First-principles data

SbB4N5 in I-4, No. 82 by PBE0 → computed E_gap 1.5 eV